Calculated properties

OFR2 run on Ba2SrRu3O9 (barium strontium ruthenium oxide) (R-3m), at 3 gigapascals finished: electronic DOS in a window of about ±0.4 eV centered on the Fermi energy = 0.599 states/eV per atom
MACE-MPA-0 (machine-learned potential) run on LaPtGaO6 (lanthanum platinum gallium oxide) (P312) finished: elastic modulus C44 = 47.84 GPa, ν_VRH = 0.349, polycrystalline longitudinal elastic wave velocity vl = 5.124 km s⁻¹, polycrystalline shear wave velocity = 2.465 km s⁻¹, θD^el = 345.2 K
r2SCAN+D3(BJ) run on SnGe3P4 (Pm) finished: volume = 22.9 A^3/atom
r2SCAN+D3(BJ) run on ordered NbMoS2.5Se1.5 (P3m1), at 3 gigapascals finished: volume = 18.3 A^3/atom
MACE-MPA-0 (machine-learned potential) run on PbGe2SSe2 (Imm2) finished: volume = 25.3 A^3/atom
DFT-PBEsol run on ordered Ga0.75Al0.25P0.25As0.75 (P3m1), (10-10) biaxial strain, ε = -1% finished: harmonic average of the effective mass of holes over crystal directions = 0.171 m_0, energy difference ΔE with respect to the unstrained lattice = 2.350 meV per atom, average in-plane stress (σxx + σyy)/2 (tensile > 0) = -1.621 GPa
DFT-HSE06 run on ordered ReAl0.5Ga0.5Si (P21/m) finished: volume = 13.4 A^3/atom
DFT-r2SCAN run on Y4IrTe3 (yttrium iridium telluride) (Cmmm), atomic ordering with P2/m symmetry finished: computed electronic band gap = 0.00 eV
DFT-r2SCAN run on TaIr3Al2 (P4/mmm) finished: formation energy per atom = -0.96 eV/atom
DFT-HSE06 run on Au2ZnGeSe4 (Pmn21) finished: formation energy per atom = -0.30 eV/atom
r2SCAN+D3(BJ) run on NbPt3S4Se4 (P3m1), at 1 gigapascals finished: electronic DOS in a window of about ±0.4 eV centered on the Fermi energy = 0.263 states/eV per atom
r2SCAN+rVV10 run on Ta8Sn intermetallic (I4/mmm) finished: volume = 18.3 A^3/atom
DFT-r2SCAN run on Bi2TeO6 (Cmce), uniaxially strained by -1% along [010] finished: energy difference ΔE with respect to the unstrained lattice = 0.578 meV per atom, uniaxial tensile stress (negative in compression) = -1.167 GPa
DFT-r2SCAN run on TiIrCu4 intermetallic (F-43m) finished: volume = 12.4 A^3/atom
DFT (LDA) run on Ti2Ru4Ni2Al3Si (I4mm), (001) biaxial strain, ε = -3% finished: computed electronic band gap = 0.00 eV
DFT-r2SCAN run on Ni6Ga2In intermetallic (C2/m) finished: In-site bond length averaged over the 10 nearest neighbours = 2.576 angstrom